First-principles data

| compound | symmetry | case | functional | energy of formation [eV] |
|---|---|---|---|---|
| BaCrS2 | P4/nmm | neutral S vacancy, site 2a at 0.75 0.25 0, S-rich | r2SCAN | 3.77 |